Sc2GeO5 (#38) was studied in r2SCAN meta-GGA, where its shear modulus equals 68 GPa and its elastic modulus (E) equals 181 GPa.
Lu2Mo4O15 (#14) was studied in r2SCAN meta-GGA, where its shear modulus equals 32 GPa and its elastic modulus (E) equals 79 GPa.
Ti3SnN (#221) was studied in r2SCAN meta-GGA, where its shear modulus equals 75 GPa and its elastic modulus (E) equals 193 GPa.
Within r2SCAN meta-GGA, Y4GeS3 (#166) is found to have a shear modulus of 53 GPa and an elastic modulus (E) of 131 GPa.
scheelite-type samarium orthoarsenate was studied in r2SCAN meta-GGA, where its shear modulus equals 70 GPa and its elastic modulus (E) equals 183 GPa.
Hf2NbIn (#63) was studied in r2SCAN meta-GGA, where its shear modulus equals 51 GPa and its elastic modulus (E) equals 134 GPa.
Zn3MnS4 (#121) was studied in r²SCAN+rVV10, where its shear modulus equals 29 GPa and its elastic modulus (E) equals 77 GPa.
Within r2SCAN meta-GGA, Li8As2Te (#166) is found to have a shear modulus of 28 GPa and an elastic modulus (E) of 65 GPa.
Within r2SCAN meta-GGA, ThCr2Si2-type LaCo2Si2 (I4/mmm) is found to have a shear modulus of 75 GPa and an elastic modulus (E) of 184 GPa.
Ce4MgN5 (#87) was studied in r2SCAN meta-GGA, where its shear modulus equals 61 GPa and its elastic modulus (E) equals 155 GPa.
Ca2WO5 (#14) was studied in r²SCAN+rVV10, where its shear modulus equals 64 GPa and its elastic modulus (E) equals 165 GPa.
Within r2SCAN meta-GGA, ScZrSn (P63/mmc) is found to have a shear modulus of 49 GPa and an elastic modulus (E) of 124 GPa.